Simulation summary

adsorbate-free anatase TiO2(101), ordered monolayer of the thiol C2H6S (R-SH → RS* + H*, R = ethyl, H* on a surface anion), 5.17 × 10¹⁴ molecules/cm², 2 per cell by rev-vdW-DF2 (remark: protons moved, so the layer isn't quite the equation's product) -> average number of bonds between adsorbate and surface, Nb 1 per molecule, average length of the bonds between the molecule's sulfur and surface titanium 2.60 Å
unmodified ruthenium (0001), ordered monolayer of the carboxylic acid C3H6O2 (R-COOH → RCOO* + ½ H2, R = ethyl), 4.54 × 10¹⁴ molecules/cm², 2 per cell by rev-vdW-DF2 -> average number of bonds between adsorbate and surface, Nb 2 per molecule, average length of the bonds between the molecule's oxygen and surface ruthenium 2.09 Å
bare α-Al2O3(0001), ordered monolayer of the phosphonic acid C12H11O3P (R-PO(OH)2 → RPO3H* + H*, R = biphenyl-4-yl, H* on a surface anion), 3.41 molecules per nm², 2 per cell by rev-vdW-DF2 (remark: protons moved, so the layer isn't quite the equation's product; includes a rearrangement of the surface) -> average number of bonds between adsorbate and surface, Nb 2.5 per molecule, average length of the bonds between the molecule's oxygen and surface aluminum 1.90 Å
bare Pt(111), ordered monolayer of the thiol C12H10S (R-SH → RS* + ½ H2, R = biphenyl-4-yl), 4.28 molecules per nm², 2 per cell by rev-vdW-DF2 -> average number of bonds between adsorbate and surface, Nb 3 per molecule, average length of the bonds between the molecule's sulfur and surface platinum 2.50 Å
unmodified copper (111), ordered monolayer of the carboxylic acid C3H6O2 (R-COOH → RCOO* + ½ H2, R = ethyl), 5.21 × 10¹⁴ molecules/cm², 2 per cell by rev-vdW-DF2 -> average number of bonds between adsorbate and surface, Nb 2 per molecule, average length of the bonds between the molecule's oxygen and surface copper 2.00 Å
bare Mo(110), ordered monolayer of the thiol C2H6S (R-SH → RS* + ½ H2, R = ethyl), 4.77 molecules per nm², 1 per cell by rev-vdW-DF2 -> average number of bonds between adsorbate and surface, Nb 4 per molecule, average length of the bonds between the molecule's sulfur and surface molybdenum 2.60 Å
adsorbate-free monoclinic HfO2(001) surface, ordered monolayer of the phosphonic acid C6H7O3P (R-PO(OH)2 → RPO3H* + H*, R = phenyl, H* on a surface anion), 3.79 × 10¹⁴ molecules/cm², 2 per cell by rev-vdW-DF2 (remark: includes a rearrangement of the surface) -> average number of bonds between adsorbate and surface, Nb 3 per molecule, average length of the bonds between the molecule's oxygen and surface hafnium 2.29 Å
bare W(110), ordered monolayer of the phosphonic acid C6H7O3P (R-PO(OH)2 → RPO3H* + ½ H2, R = phenyl), 4.04 molecules per nm², 2 per cell by rev-vdW-DF2 -> average number of bonds between adsorbate and surface, Nb 3 per molecule, average length of the bonds between the molecule's oxygen and surface tungsten 2.27 Å
unmodified cobalt (0001), ordered monolayer of the carboxylic acid C7H6O2 (R-COOH → RCOO* + ½ H2, R = phenyl), 3.81 × 10¹⁴ molecules/cm², 2 per cell by rev-vdW-DF2 -> average number of bonds between adsorbate and surface, Nb 2 per molecule, average length of the bonds between the molecule's oxygen and surface cobalt 1.96 Å
H-passivated Si(111) surface with one H per top-layer Si, ordered monolayer of the alkene C8H8 (Si-H* + R-CH=CH2 → Si-CH2CH2R*, R = phenyl), 5.21 × 10¹⁴ molecules/cm², 2 per cell by rev-vdW-DF2 -> average number of bonds between adsorbate and surface, Nb 1 per molecule, average length of the bonds between the molecule's carbon and surface silicon 1.92 Å
(101) face of α-cristobalite (SiO2) bearing 4.9 single silanol groups per square nanometre, ordered monolayer of the aminosilane C10H17NSi (O-H* + R-SiMe2(NMe2) → O-SiMe2R* + HNMe2, R = phenyl), 2.45 × 10¹⁴ molecules/cm², 2 per cell by rev-vdW-DF2 -> average number of bonds between adsorbate and surface, Nb 1 per molecule, average length of the bonds between the molecule's silicon and surface oxygen 1.69 Å
(100)-oriented germanium (2x1 reconstruction, each dimer atom passivated by one hydrogen atom), ordered monolayer of the alkyne C8H6 (Ge-H* + R-C≡CH → Ge-CH=CHR*, R = phenyl), 3.13 × 10¹⁴ molecules/cm², 2 per cell by rev-vdW-DF2 -> average number of bonds between adsorbate and surface, Nb 1 per molecule, average length of the bonds between the molecule's carbon and surface germanium 1.95 Å
adsorbate-free monoclinic WO3(001) surface, ordered monolayer of the phosphonic acid C2H7O3P (R-PO(OH)2 → RPO3H* + H*, R = ethyl, H* on a surface anion), 1.84 × 10¹⁴ molecules/cm², 1 per cell by rev-vdW-DF2 (remark: protons moved, so the layer isn't quite the equation's product) -> average number of bonds between adsorbate and surface, Nb 1 per molecule, O(molecule)–W(surface) bond length 2.13 Å
bare Au(111), ordered monolayer of the thiol C6HF5S (R-SH → RS* + ½ H2, R = pentafluorophenyl), 3.92 molecules per nm², 2 per cell by rev-vdW-DF2 (remark: without the metal adatoms that real thiolates bind; without the herringbone reconstruction) -> average number of bonds between adsorbate and surface, Nb 2.5 per molecule, average length of the bonds between the molecule's sulfur and surface gold 2.57 Å
bare wurtzite ZnO(10-10), ordered monolayer of the phosphonic acid C7H9O3P (R-PO(OH)2 → RPO3H* + H*, R = benzyl, H* on a surface anion), 2.98 molecules per nm², 1 per cell by rev-vdW-DF2 -> average number of bonds between adsorbate and surface, Nb 2 per molecule, average length of the bonds between the molecule's oxygen and surface zinc 1.96 Å